DFT results

Crystal	Case	Functional	Remark	Oxygen-17 quadrupolar coupling C_Q [MHz]	Electric-field-gradient (EFG) asymmetry η
InGaZnO$_4$ (amorphous, low density, 5.53 g/cm³)	O atom (bonded to 1 In and 2 Zn; 2.68 Å from the defect) at interstitial H (charge +1; as a hydroxyl; nearest metals Zn at 2.4 Å, Zn at 2.4 Å, Zn at 2.4 Å, Ga at 2.4 Å and In at 2.7 Å)	r²SCAN	such values missed their lab check; a learned potential made the glass	5.59	0.69